Calculated properties

When Nb3MoRu4 [Pmmm] (under 10 GPa) is calculated with DFT-r2SCAN, the lattice constant a is 2.939 Å, the lattice constant b is 5.929 Å, the lattice constant c is 6.892 Å, the density is 10.77 g/cm³, the mean distance to the nearest neighbour is 2.678 Å and the shortest distance from Mo to its first shell of neighbours is 2.648 Å.